Calculated properties

Compound, Space group, Case, Theory, Remark, Result
MoIr, R-3m, -, DFT-PBE, -, density of states within about 0.2 eV of the Fermi level 0.824 states/eV per atom; mean Fermi velocity 6.228 10⁵ m/s; energy relative to the P-3m1 structure -223.3 meV/atom
KNa3Ga6, I4mm, at 4.5 GPa, PW91, -, density of states within about 0.2 eV of the Fermi level 0.056 states/eV per atom
orthorhombic Ge4Si3Ta, Amm2, -, LAK, -, density of states within about 0.2 eV of the Fermi level 0.336 states/eV per atom
TlGaBi2, P4/mmm, +2% biaxial strain in the (001) plane, DFT-r2SCAN, doubtful, density of states within about 0.2 eV of the Fermi level 0.406 states/eV per atom; mean Fermi velocity 6.506 10⁵ m/s
tetragonal AlAsCo2La2, P4mm, "+1.5% biaxial strain in (001), no Poisson relaxation", DFT-PBE, -, "density of states within about 0.2 eV of the Fermi level 0.685 states/eV per atom; spin polarisation near the Fermi level 9.05 %; largest spin moment on one atom 0.659 μB; energy relative to the unstrained cell 4.392 meV/atom; mean in-plane stress, positive in tension 2.194 GPa"
orthorhombic CuTi, Cmcm, lattice fixed to that of CuZr, DFT-PBE, -, density of states within about 0.2 eV of the Fermi level 1.630 states/eV per atom
WC-type HfN, -, at 5 gigapascals, DFT-r2SCAN, -, density of states within about 0.2 eV of the Fermi level 0.730 states/eV per atom
hexagonal ReSSe, P-6m2, -, DFT-PBE, -, density of states within about 0.2 eV of the Fermi level 0.867 states/eV per atom
cubic Ag2NiSn, Fm-3m, lattice fixed to that of Cu2NiSn, DFT (LDA), -, density of states within about 0.2 eV of the Fermi level 0.354 states/eV per atom; mean Fermi velocity 8.986 10⁵ m/s; largest spin moment on one atom 0.000 μB
orthorhombic MoSi4Ti3, Pmmm, (010) in-plane biaxial strain of -0.75%, DFT-PBEsol, -, "density of states within about 0.2 eV of the Fermi level 0.607 states/eV per atom; energy relative to the unstrained cell 1.793 meV/atom; mean in-plane stress, positive in tension -2.503 GPa"
hexagonal AgC2KMo2, P-6m2, under uniaxial strain of +1.5% in the [0001] direction, DFT-PBE, -, "density of states within about 0.2 eV of the Fermi level 0.661 states/eV per atom; energy relative to the unstrained cell 1.605 meV/atom; uniaxial stress, positive in tension 2.405 GPa"
NiCuAl, Cm, -1.2% uniaxial strain along [001], DFT-PBE, -, "density of states within about 0.2 eV of the Fermi level 0.503 states/eV per atom; energy relative to the unstrained cell 0.681 meV/atom; uniaxial stress, positive in tension -1.533 GPa"
Na2ZnGe, Cmcm, -, DFT (LDA), doubtful, density of states within about 0.2 eV of the Fermi level 0.088 states/eV per atom
Cd3O2Se, P-3m1, -, LDA (VWN), -, density of states within about 0.2 eV of the Fermi level 0.141 states/eV per atom
hexagonal Cu2SSe, P-6m2, -, PBE+U, -, density of states within about 0.2 eV of the Fermi level 0.644 states/eV per atom; mean Fermi velocity 5.206 10⁵ m/s
trigonal CTiW, P3m1, "+2% biaxial strain in (10-10), no Poisson relaxation", DFT-PBEsol, -, "density of states within about 0.2 eV of the Fermi level 0.333 states/eV per atom; mean Fermi velocity 2.128 10⁵ m/s; energy relative to the unstrained cell 17.40 meV/atom; mean in-plane stress, positive in tension 10.93 GPa"
orthorhombic Ga2Pt3Zn3, Pmm2, -, r²SCAN+rVV10, -, density of states within about 0.2 eV of the Fermi level 0.304 states/eV per atom
Ga5N2Sb3, Imm2, at 3 GPa, DFT (LDA), -, density of states within about 0.2 eV of the Fermi level 0.233 states/eV per atom
monoclinic AsCdTe3, C2/m, -, optB88-vdW, doubtful, density of states within about 0.2 eV of the Fermi level 0.260 states/eV per atom
cubic Ru2TaTi, Fm-3m, at 3 gigapascals, revPBE, doubtful, density of states within about 0.2 eV of the Fermi level 0.870 states/eV per atom
rutile O2W, P42/mnm, -, RPBE, -, density of states within about 0.2 eV of the Fermi level 0.314 states/eV per atom
trigonal Cu2MgO4Si, P-3m1, -, PBE+U+D3(BJ), doubtful, density of states within about 0.2 eV of the Fermi level 0.321 states/eV per atom
orthorhombic NbNiPt, Imm2, -, DFT-PBEsol, -, density of states within about 0.2 eV of the Fermi level 0.690 states/eV per atom; mean Fermi velocity 4.540 10⁵ m/s
rock-salt HfC, Fm-3m, -, DFT-PBE, -, density of states within about 0.2 eV of the Fermi level 0.136 states/eV per atom